Simulation summary

Compound  Space group  System  Theory  Result  experiment
TiMo3S6Te2  #156  biaxially strained by +1.5% in the (0001) plane  r2SCAN+D3(BJ)  cell length a 3.344 Å; c-axis lattice parameter 25.29 Å; ρ 5.310 g cm⁻³; mean NN distance 2.479 Å; smallest first-neighbour distance of sulfur 2.423 Å; distance from S to its farthest first-shell neighbor 2.446 Å  -
zinc-blende GaAs  F-43m  +3.6% uniaxial strain along [111]  r2SCAN meta-GGA  cell length a 5.715 Å; ρ 5.153 g cm⁻³; mean NN distance 2.462 Å; smallest first-neighbour distance of arsenic 2.462 Å; distance from As to its farthest first-shell neighbor 2.513 Å; average Poisson strain -0.558 %  GaAs (F-43m): a = 5.65 Å (unstrained); unstrained GaAs (F-43m): density 5.3165 g/cm³ (300 K)
HfTaSi  #129  -  r2SCAN meta-GGA  cell length a 3.805 Å; c-axis lattice parameter 7.338 Å; ρ 12.12 g cm⁻³; mean NN distance 2.718 Å; shortest interatomic distance involving Ta 2.690 Å  -
Sc2S2Se  #71  -  r2SCAN meta-GGA  cell length a 3.767 Å; lattice constant b 5.120 Å; c-axis lattice parameter 11.86 Å; ρ 3.382 g cm⁻³; mean NN distance 2.594 Å  -
ordered Sr0.5Ca0.5I0.25Br1.75  #8  -  r2SCAN+D3(BJ)  cell length a 12.85 Å; lattice constant b 8.817 Å; c-axis lattice parameter 9.944 Å; ρ 3.608 g cm⁻³; mean NN distance 2.951 Å; β (conventional cell) 129.7 °  -
BaAuIn3  #107  -  r2SCAN meta-GGA  cell length a 4.812 Å; c-axis lattice parameter 12.05 Å; ρ 8.079 g cm⁻³; mean NN distance 2.956 Å  -
ordered Mg0.5Hg0.5Se  #115  -  HSE06 hybrid DFT  cell length a 4.312 Å; c-axis lattice parameter 5.992 Å; ρ 5.706 g cm⁻³; mean NN distance 2.604 Å; mean nearest-neighbour (NN) distance of selenium for a coordination number of 4 2.626 Å  -
BaAg2Br8  #97  +1% uniaxial deformation along [110]  DFT (PBEsol)  cell length a 7.647 Å; c-axis lattice parameter 11.77 Å; ρ 4.790 g cm⁻³; mean NN distance 2.580 Å; smallest first-neighbour distance of silver 2.512 Å; distance from Ag to its farthest first-shell neighbor 2.519 Å  -
CaPtPb2O6  #65  -  r2SCAN meta-GGA  cell length a 7.566 Å; lattice constant b 10.69 Å; c-axis lattice parameter 3.489 Å; ρ 8.776 g cm⁻³; mean NN distance 2.100 Å; smallest first-neighbour distance of platinum 1.990 Å  -
Cu2In  Cmcm  -  r2SCAN meta-GGA  cell length a 8.822 Å; lattice constant b 4.727 Å; c-axis lattice parameter 4.307 Å; ρ 8.945 g cm⁻³; mean NN distance 2.580 Å  -
ordered Hg0.8Zn0.2S0.8Te0.2  #44  -  r2SCAN meta-GGA  cell length a 4.194 Å; lattice constant b 4.198 Å; c-axis lattice parameter 29.86 Å; ρ 7.097 g cm⁻³; mean NN distance 2.540 Å  -
Zn3BiI3  #6  -  DFT (PBEsol)  cell length a 7.231 Å; lattice constant b 4.440 Å; c-axis lattice parameter 7.546 Å; ρ 5.386 g cm⁻³; mean NN distance 2.648 Å; β (conventional cell) 90.98 °  -
ordered In0.5Al0.5P0.5Sb0.5  #25  -  r2SCAN meta-GGA  cell length a 4.212 Å; lattice constant b 4.285 Å; c-axis lattice parameter 6.040 Å; ρ 4.486 g cm⁻³; mean NN distance 2.530 Å; smallest first-neighbour distance of aluminum 2.443 Å  -
Cd2HgSe3  Cc  +0.75% biaxial strain in the (001) plane  r2SCAN meta-GGA  cell length a 7.588 Å; lattice constant b 13.14 Å; c-axis lattice parameter 7.497 Å; ρ 6.253 g cm⁻³; mean NN distance 2.663 Å; smallest first-neighbour distance of mercury 2.682 Å  -
Sn2TiS2Se4  #164  biaxially strained by -1.5% in the (0001) plane  r2SCAN+D3(BJ)  cell length a 3.646 Å; c-axis lattice parameter 18.33 Å; ρ 5.235 g cm⁻³; mean NN distance 2.600 Å; smallest first-neighbour distance of selenium 2.662 Å; distance from Se to its farthest first-shell neighbor 2.663 Å  -
CaCoAgGe2  #22  -  DFT (PBEsol)  cell length a 5.860 Å; lattice constant b 5.873 Å; c-axis lattice parameter 10.36 Å; ρ 6.562 g cm⁻³; mean NN distance 2.612 Å; mean nearest-neighbour (NN) distance of silver for a coordination number of 4 2.468 Å  -
ZrSiSe  #129  -  r2SCAN meta-GGA  cell length a 3.577 Å; c-axis lattice parameter 8.947 Å; ρ 5.751 g cm⁻³; mean NN distance 2.681 Å; mean nearest-neighbour (NN) distance of selenium for a coordination number of 5 2.906 Å  a = 3.63 Å (tetragonal), density 5.98 g/cm³ (tetragonal, X-ray density)
PbSnO3  #148  -  r2SCAN meta-GGA  cell length a 5.431 Å; ρ 7.131 g cm⁻³; mean NN distance 2.106 Å; mean nearest-neighbour (NN) distance of lead for a coordination number of 3 2.261 Å  PbSnO3 (phase not stated): density 8.1 g/cm³
GaAl3P2Sb2  R3m  -  r2SCAN meta-GGA  cell length a 4.116 Å; c-axis lattice parameter 40.45 Å; ρ 3.828 g cm⁻³; mean NN distance 2.466 Å; smallest first-neighbour distance of phosphorus 2.368 Å; distance from P to its farthest first-shell neighbor 2.480 Å  -
Cs2MgCdBr6  Fm-3m  -  HSE06 hybrid DFT  cell length a 10.97 Å; ρ 4.441 g cm⁻³; mean NN distance 2.939 Å  -
Ga3BP4  #115  -  r2SCAN meta-GGA  cell length a 3.667 Å; c-axis lattice parameter 10.65 Å; ρ 3.986 g cm⁻³; mean NN distance 2.242 Å  -
Al3BN2P2  #115  -  HSE06 hybrid DFT  cell length a 3.318 Å; c-axis lattice parameter 9.315 Å; ρ 2.943 g cm⁻³; mean NN distance 1.954 Å; smallest first-neighbour distance of aluminum 1.927 Å; distance from Al to its farthest first-shell neighbor 1.943 Å  -
HfTiZnIn  #99  -  r2SCAN meta-GGA  cell length a 2.988 Å; c-axis lattice parameter 8.204 Å; ρ 9.214 g cm⁻³; mean NN distance 2.841 Å; smallest first-neighbour distance of titanium 2.753 Å; distance from Ti to its farthest first-shell neighbor 3.021 Å  -
Te2Se  #160  biaxially strained by +1.2% in the (0001) plane  r2SCAN+D3(BJ)  cell length a 4.112 Å; c-axis lattice parameter 19.20 Å; ρ 5.922 g cm⁻³; mean NN distance 2.905 Å; smallest first-neighbour distance of tellurium 2.851 Å; distance from Te to its farthest first-shell neighbor 3.011 Å  -
Cs2WO2S2  #15  biaxially strained by -1.5% in the (001) plane  r2SCAN meta-GGA  cell length a 11.84 Å; lattice constant b 7.626 Å; ρ 4.513 g cm⁻³; mean NN distance 2.267 Å; smallest first-neighbour distance of tungsten 1.759 Å; distance from W to its farthest first-shell neighbor 1.759 Å  -
β-MoNi4  -  biaxially strained by +1.5% in the (001) plane  r2SCAN meta-GGA  cell length a 5.756 Å; c-axis lattice parameter 3.454 Å; ρ 9.598 g cm⁻³; mean NN distance 2.504 Å; smallest first-neighbour distance of molybdenum 2.513 Å; distance from Mo to its farthest first-shell neighbor 2.574 Å  unstrained MoNi4 (D1a, I4/m): a = 5.73, c = 3.57 Å
Nb4Rh4Sn3Sb  P-43m  +0.5% biaxial strain in the (111) plane  r2SCAN meta-GGA  cell length a 6.179 Å; ρ 8.877 g cm⁻³; mean NN distance 2.659 Å; smallest first-neighbour distance of tin 2.679 Å; distance from Sn to its farthest first-shell neighbor 2.686 Å; ε⊥ (normal to the (111) plane) -0.484 %  -
B2 RuGa  -  -  r2SCAN meta-GGA  cell length a 3.001 Å; ρ 10.50 g cm⁻³; mean NN distance 2.599 Å; mean nearest-neighbour (NN) distance of gallium for a coordination number of 8 2.599 Å  a = 3.01 Å (CsCl type)
Ru7Rh  #35  -  r2SCAN meta-GGA  cell length a 5.406 Å; lattice constant b 8.539 Å; c-axis lattice parameter 4.683 Å; ρ 12.45 g cm⁻³; mean NN distance 2.638 Å  -
Sn5GeSi3C3  #8  biaxially strained by -1% in the (010) plane  r2SCAN meta-GGA  cell length a 6.605 Å; lattice constant b 11.62 Å; c-axis lattice parameter 6.703 Å; ρ 5.374 g cm⁻³; mean NN distance 2.217 Å; smallest first-neighbour distance of silicon 2.315 Å  -
ZrCoAs  #216  -  r2SCAN meta-GGA  cell length a 5.803 Å; ρ 7.649 g cm⁻³; mean NN distance 2.513 Å; smallest first-neighbour distance of zirconium 2.513 Å; distance from Zr to its farthest first-shell neighbor 2.513 Å  -
Y2C3N6  #12  -  r2SCAN meta-GGA  cell length a 14.30 Å; lattice constant b 3.779 Å; c-axis lattice parameter 5.220 Å; ρ 3.527 g cm⁻³; mean NN distance 1.424 Å; β (conventional cell) 95.94 °  -